Computed values

[r2SCAN+rVV10] rutile TiO₂ with 3 Ti replaced by Ta and 1 by Li in a supercell of 16 formula units, most stable configuration found, cell and ions fully relaxed, Cm symmetry (remark: not checked against measurements; the rutile cell can't hold a distortion that may lower it): mean bond length of Ta = 1.971 Å, shortest bond of Ta = 1.889 Å, effective coordination number of Ta = 5.9, largest displacement of Ta from its ideal site = 0.11 Å, mean bond length of Ti = 1.954 Å, shortest bond of Ti = 1.840 Å